MnPt(101) on top of BaSiO3(001) was studied in r²SCAN+rVV10, where its shortest distance across equals 2.22 Å and its interface dipole equals 3.73 eV. SrTiO3(100) on top of NaHoS2(10-14) was studied in r²SCAN+rVV10, where its work of separation equals 1.76 J/m², its shortest distance across equals 2.39 Å and its interface dipole equals -0.459 eV.